Simulation summary

| crystal | space group | case | functional | theoretical band gap [eV] | experiment |
|---|---|---|---|---|---|
| Bi₃AgO₆ | P2₁/c, No. 14 | - | hybrid DFT (HSE06) | 2.5 | - |
| PdTl₂As₄Se₈ | P-1, No. 2 | - | hybrid DFT (HSE06) | 1.4 | - |
| TiAlLiO₄ | Imma, No. 74 | start: r²SCAN | GW (G₀W₀@r²SCAN) | 5.3 | - |
| Cd₅HgO₆ | C2/m, No. 12 | - | hybrid DFT (HSE06) | 0.3 | - |
| Sc2WO6 | P321 | - | r²SCANh | 4.4 | - |
| CsSbTe4 | P21/c | - | hybrid DFT (HSE06) | 1.4 | - |
| Be₇Zn₂HgTe₁₀ | P-4m2, No. 115 | - | hybrid DFT (HSE06) | 1.9 | - |
| MoSc₂As₂S₂ | R3m, No. 160 | - | hybrid DFT (HSE06) | 0.2 | - |
| TaGaZn₂N₄ | I-4, No. 82 | - | hybrid DFT (HSE06) | 3.6 | - |
| K2ZnSn | Cmcm | - | hybrid DFT (HSE06) | 0.6 | - |
| LiZnPSe4 | I-4 | - | TASK | 2.6 | - |
| TlSbTeO₆ | Imma, No. 74 | - | hybrid DFT (HSE06) | 3.1 | - |
| Zn₂BaN₂ | I4₁/amd, No. 141 | - | r²SCANh | 1.8 | - |
| Tl₂Te₂O₇ | Imma, No. 74 | - | hybrid DFT (HSE06) | 0.9 | - |
| dicopper selenide | Pca2₁, No. 29 | - | hybrid DFT (HSE06) | 0.9 | Cu2Se (cubic, Fm-3m): band gap 1.4 eV (indirect) |
| rubidium niobate | P4mm, No. 99 | - | DD-RSH-CAM with spin-orbit coupling | 4.6 | - |